Simulation summary

[hybrid DFT (HSE06)] Al4NAs3 (space group Pmm2, No. 25): electronic density of states near the Fermi level (within about 0.2 eV) = 0.009 states/eV per atom
[hybrid DFT (HSE06)] Ag3SnF7 (space group R3m, No. 160): effective mass of electrons = 0.48 mₑ
[hybrid DFT (HSE06)] GeSnC (space group I4_1md, No. 109): E_form = 0.85 eV/atom
[HISS] BaAu2SnTe3Se (space group P1, No. 1): average volume per atom = 34.5 A^3/atom
[DFT (LDA)] CoSnO3 (space group R-3, No. 148), uniaxial strain ε = -1% along [0001]: net magnetization = 0.60 μ_B/atom
[SCAN+rVV10] Ag2TiBr6 (space group R-3, No. 148) (remark: doubtful): hole eff. mass (directional harmonic avg.) = 1.867 mₑ
[hybrid DFT (HSE06)] KNaPH (space group P3m1, No. 156), +3% [11-20] uniaxial strain, lateral dimensions fixed: calculated E_gap = 1.72 eV
[r²SCAN+D3(BJ)] HfZrSe2Te2 (space group P-3m1): a-axis lattice constant = 3.872 angstrom, lattice parameter c = 25.97 angstrom, calculated density = 6.727 g/cm^3, mean nearest-neighbour distance = 2.747 angstrom, shortest Te–X distance (X in the first shell) = 2.882 angstrom, distance from Te to its farthest first-shell neighbor = 2.909 angstrom
[DFT (r2SCAN)] CsCaClBr2 (space group Cmcm, No. 63): effective mass of electrons = 0.70 mₑ
[PBEsol+U] CuV2O6 (space group P-1): net magnetization = 0.11 μ_B/atom
[r²SCAN+rVV10] Sn3HfSSe7 (space group Cm, No. 8), uniaxial strain ε = -0.5% along [010]: average volume per atom = 25.8 A^3/atom
[DFT (r2SCAN)] Sn3Bi2Se6 (space group P-31m, No. 162): calculated density = 6.351 g/cm^3, mean nearest-neighbour distance = 2.982 angstrom, a-axis lattice constant = 7.149 angstrom, lattice parameter c = 7.371 angstrom, average distance from the Bi site to its 6 nearest neighbors = 2.967 angstrom [observed: Sn3Bi2Se6 (orthorhombic): density 6.883 g/cm³ (calculated from X-ray cell)]
[DFT-PBEsol] Ti2CuAl (space group P2_1/m, No. 11), uniaxial strain ε = -1.2% along [100]: electronic density of states near the Fermi level (within about 0.2 eV) = 0.751 states/eV per atom, elastic strain energy = 0.906 meV/atom, applied uniaxial stress (σ > 0 for tension) = -1.241 GPa
[SCAN] LaHfPO6 (space group P312, No. 149), using the LaHfSbO6 cell parameters: effective mass of electrons = 0.58 mₑ
[DFT (r2SCAN)] NiTiSb2O8 (space group Cmmm): net magnetization = 0.17 μ_B/atom
[DFT (r2SCAN)] Cr6FeCoB4 (space group Amm2, No. 38), -1.6% (001) biaxial strain: calculated E_gap = 0.00 eV